Crystal	Space group	System	Method	Remark	Result
polar o-Hf0.25Zr0.75O2 with 12.5% of the cations replaced by Y and 3.12% of the O sites left vacant as compensation	-	zero stress, single Zr21Hf7Y4O62 SQS, lowest-energy unconstrained switching path found, 32 f.u. reversed	r2SCAN meta-GGA	not checked against measurements; a more distorted form of the stress-free polar phase is lower	polarization reversal barrier 11.5 meV per formula unit
amorphous multicomponent oxide with In, Ga and Zn cations in a mole ratio of 3:1:1	-	O atom (bonded to 3 In and 1 Ga; 3.11 Å from the defect) at an O vacancy (charge 0; the missing O was bonded to 1 In and 2 Ga; nearest metals In at 1.5 Å, Ga at 1.6 Å, Ga at 2.4 Å, Zn at 2.7 Å and In at 3.4 Å)	r2SCAN meta-GGA	not checked against measurements; a learned potential made the glass; with the core hole its sign may differ	ΔEB(O 1s, initial state) with respect to the pristine-film O average 0.31 eV; ΔEB(O 1s, initial state) with respect to the same site in the defect-free cell -0.04 eV
zinc-blende gallium phosphide	No. 216	Hg replacing Ga, charge-state-specific ground-state geometry	DD-r²SCAN	not checked against measurements	V_rel (q = 0) 8.4 Å3; slope of the defect formation energy versus biaxial strain in the (001) plane (tensile positive) for charge state 0 -54 meV/%; minimum ∂E_form/∂ε over orientations, uniaxial tension along [110] with lateral relaxation, charge state 0 -50 meV/%; strain derivative of the defect formation energy for uniaxial stress along [110] (tensile strain positive), charge state 0, maximum over defect orientations -3 meV/%
P-site-doped GaP (F-43m) with 3.9×10²⁰ S atoms per cm³ (1.56% of that sublattice)	-	neutral dopants on a regular lattice, r2SCAN cell of the dopant-free crystal, SOC off	r2SCAN meta-GGA	not checked against measurements	ratio of doped to pristine band group velocity at the Fermi level, with supercell folding corrected for 1; retained spectral weight (unfolded band, Fermi surface) 82 %; site-projected band weight on S (Fermi surface) 3.5 %; contribution of the replaced host atom to the band at the Fermi surface before doping 0.6 %
wurtzite GaN	P63mc	P on N's site next to interstitial N, charge +1, C1 symmetry, local vibrational mode: the 5th highest of 6 found about its light atoms, in a phonon gap	r2SCAN meta-GGA	its lab check passed, but had no case like this	harmonic wavenumber ν̃ 492 cm-1; harmonic vibrational frequency with the defect's ¹⁴N replaced by ¹⁵N 491 cm-1; ν̃_harm (¹⁴N → ¹⁵N at an N 1.74 Å from the defect P) 483 cm-1
wurtzite aluminum nitride	No. 186	complex of B replacing Al and Ca replacing Al, C1 geometry, q = +1	RPBE at r²SCAN's lattice	-	shortest B–N bond length at the defect 1.452 Å
baddeleyite-type hafnium oxide	-	complex of W replacing Hf and a vacant Hf site, charge -1, spin 1/2, about C1 symmetry, nucleus: Hf with 7 O at 2.04 to 2.26 Å, 4.28 Å from the atom with the most spin	PBEsol on HSE06 geometries	this charge is never the stable one; the isotropic part lacks core polarization	Hf-177 isotropic HFCC 1.59 MHz; ¹⁷⁷Hf anisotropic hyperfine parameter b (A∥ = a + 2b) 0.52 MHz
H-terminated Ge(100)-(2×1) (one H per dimer atom)	-	surface Ge atom (bonded to 3 Ge, and to Si of the adsorbate; level with the adsorbate-free surface's top heavy atom) beside the adsorbed product of the step Ge-H* + SiH3(NiPr2) → Ge-SiH3* + HNiPr2, adsorption density 0.78 nm⁻²	PBEsol ΔSCF on r²SCAN+rVV10 geometries	its lab check passed, but had no case like this; a 3p hole stands in for the 3d one; the product may have lower forms	EB(Ge 3d5/2) (adsorbate-free surface E_vac = 0, calibrated to one experimental line) 33.70 eV; Ge 3d5/2 chemical shift referenced to the substrate's own Ge 3d5/2 line -0.01 eV
Ge4Se3S	No. 2	Au in an interstitial position, ordered alloy, chemical potentials referenced to the elemental phases	r²SCAN+rVV10 with HSE06 band edges	a lower state may be missing; not checked against measurements	defect formation energy with EF halfway between the VBM and CBM 1.35 eV; stable charge state q at midgap EF 1 e
bare WC(0001), ending in W	-	ordered monolayer of the thiol C8H18S (R-SH → RS* + ½ H2, R = octyl), 3.9 molecules per nm², 2 per cell	r²SCAN+rVV10 on rev-vdW-DF2 geometries	not checked against measurements	average reaction energy per adsorbate (uncoated surface and gas as reference, negative = favourable) -3.33 eV; surface work function prior to functionalisation 5.15 eV
diffusion of the Si self-interstitial along the (112)[1-10] symmetric tilt grain boundary in C11b WSi2	-	-	DFT (PBEsol)	not checked against measurements	E_seg relative to the same defect in bulk WSi2 (negative = bound) -4.51 eV
missing nitrogen atom with 2 added fluorine atoms near the interface of Si3N4 with the polar faces of Al0.25Ga0.75N	-	1.2 Å into amorphous Si3N4 from interface 1 (metal-polar Al0.25Ga0.75N(0001)/Si3N4)	HSE06 hybrid DFT	one site in one model; not checked against measurements	binding energy (positive if bound) relative to 2 separate atoms of interstitial F 4.7 Å into the amorphous Si3N4 (Fermi level at the VBM of Al0.25Ga0.75N) 5.85 eV; binding energy (positive if bound) relative to 2 separate atoms of interstitial F 4.7 Å into the amorphous Si3N4 (Fermi level at mid-gap of Al0.25Ga0.75N) 4.20 eV; binding energy (positive if bound) relative to 2 separate atoms of interstitial F 4.7 Å into the amorphous Si3N4 (Fermi level at the CBM of Al0.25Ga0.75N) -0.88 eV